Simulation summary

Calculations on GeN<sub>8</sub>Si<sub>2</sub>Sn<sub>3</sub> (No. 6) (under biaxial strain of +1.6% in the (010) plane, other dimensions fixed) with PBE yield a computed smallest direct gap of 0.876 eV.

With r2SCAN, we obtain for SrCaTi2O6 (Cmmm) a formation energy of -3.4 eV per atom.

With MACE-MPA-0 (machine-learned potential), we obtain for Hf2GeSiO8 (Pm) a shear modulus (Hill average) of 109.9 GPa, a Young's modulus (Hill average) of 280.8 GPa, a Poisson's ratio (Hill average) of 0.277, a longitudinal speed of sound in a polycrystal of 6.864 km/s, a transverse speed of sound in a polycrystal of 3.811 km/s and an elastic Debye temperature of 573.4 K.

With PET-OMat-S (machine-learned potential), we obtain for GaSc4N5 (I4/m) (on the lattice of InSc4N5) a lowest optical phonon at the zone centre (negative if imaginary) of -57.50 cm⁻¹.

With PBE, we obtain for Cd<sub>3</sub>S<sub>2</sub>Te (No. 12) (applied [010]–[100] shear of +0.75%) a density of states within about 0.4 eV of the Fermi level of 0.140 states/eV per atom.

Calculations on CsScSeTe (No. 25) with PBE yield a volume of 44 Å³ per atom.

Calculations on Hf<sub>2</sub>O<sub>10</sub>Zr<sub>3</sub> (No. 166) (pressurized to 4 GPa) with SevenNet-0 (machine-learned potential) yield a volume of 11 Å³ per atom.

Calculations on InGaSe2 (P-6m2) with PBE+D3(BJ) yield a formation energy of -0.5 eV per atom.

Calculations on BaO<sub>4</sub>Sr (No. 97) with PBEsol yield a mean electron effective mass of 0.59 electron masses.

With PBE+D3(BJ), we obtain for In<sub>3</sub>Mg (No. 123) (P4/mmm before relaxation) (remark: doubtful) a mean Fermi velocity of 9.383 10⁵ m/s.

Calculations on AlNaTe<sub>2</sub> (No. 140) with PBE yield a mean electron effective mass of 0.28 electron masses.

With LDA, we obtain for an ultrathin sheet of GaInTe<sub>2</sub> (remark: doubtful) an ionization potential of 5.5 eV.

With PBE+U, we obtain for CuF<sub>6</sub>NiRb<sub>2</sub> (No. 225) a net magnetic moment of 0.1 μB per atom.

With r2SCAN, we obtain for MoNbSi<sub>4</sub>TiV (No. 25) (biaxial ε<sub>∥</sub> = +1.2%, (010) plane) a density of states within about 0.2 eV of the Fermi level of 0.501 states/eV per atom.

With EAM (force field), we obtain for FeCo3 (Pmm2) (+1% biaxial strain in the (001) plane, other dimensions held) an energy relative to the unstrained cell of 2.706 meV/atom and a mean in-plane stress, positive in tension of 3.764 GPa.

Calculations on AuLiTe (No. 70) with PBE+D3(BJ) yield a hole mass (harmonic mean over directions) of 0.511 m_e.

With LDA, we obtain for CaCO3 (Pnma) (-1.6% biaxial strain in the (001) plane) a mean electron effective mass of 1.24 electron masses.

With PW91, we obtain for an ultrathin sheet of AsSbSe<sub>2</sub>Te a computed band gap of 0.8 eV.

With PBEsol, we obtain for Ge<sub>4</sub>PbSi<sub>2</sub>Sn (No. 42) (under biaxial strain of -4.5% in the (001) plane, other dimensions fixed) a mean distance to the nearest neighbour of 2.425 Å, a shortest distance from Pb to its first shell of neighbours of 2.559 Å and a longest distance from Pb to its first shell of neighbours of 2.597 Å.

Calculations on Ag<sub>2</sub>F<sub>7</sub>MgV (No. 74) with r2SCAN yield a net magnetic moment of 0.0 μB per atom.

Calculations on Co<sub>6</sub>Fe<sub>7</sub>Ni (No. 10) (under biaxial strain of +1% in the (001) plane, other dimensions fixed) with revPBE yield a net magnetic moment of 2.2 μB per atom.

With MACE-MPA-0 (machine-learned potential), we obtain for COV<sub>2</sub> (No. 166) a volume of 11 Å³ per atom.

With SevenNet-0 (machine-learned potential), we obtain for RbThCuS3 (Cmcm) a volume of 27 Å³ per atom.

Calculations on O<sub>2</sub>V (No. 141) with vdW-DF-C09 yield a density of states within about 0.2 eV of the Fermi level of 0.619 states/eV per atom, a spin polarisation near the Fermi level of 95.23 % and a largest spin moment on one atom of 1.032 μB.

Calculations on L10 CuNi with PBE (remark: doubtful) yield a density of states within about 0.2 eV of the Fermi level of 1.199 states/eV per atom.

With HSEsol, we obtain for an ultrathin sheet of BrIPb (remark: doubtful) an ionization potential of 7.2 eV.

With PBEsol, we obtain for CsInMo<sub>2</sub>O<sub>8</sub> (No. 164) a volume of 20 Å³ per atom.

With PBE+U, we obtain for Sr2NiAlO5 (Ima2) a lattice constant a of 15.37 Å, a lattice constant b of 5.831 Å and a lattice constant c of 5.384 Å.

With HSE06@PBE, we obtain for Li2TaNbO6 (R3) (+2% biaxial strain in the (0001) plane, other dimensions held) a computed smallest direct gap of 5.404 eV.

Calculations on BaO<sub>3</sub>Ta (No. 221) with PBEsol yield a density of 8.934 g/cm³, a mean distance to the nearest neighbour of 2.211 Å, a lattice constant a of 4.083 Å and a mean distance from the Ba site to its 12 nearest neighbours of 2.887 Å.

With PBE0, we obtain for As<sub>2</sub>GaIn (No. 8) ([010] axis strained uniaxially by +2.4%) a computed smallest direct gap of 1.292 eV. In experiments on Ga0.5In0.5As (alloy, F-43m), the band gap is 0.72 eV (polycrystal, 300 K, direct, n = 5e16 to 2.5e18 cm-3, photoconductivity).

Calculations on NiSbSc (No. 216) (at the lattice parameters of LuNiSb) with WC yield a net magnetic moment of 0.0 μB per atom.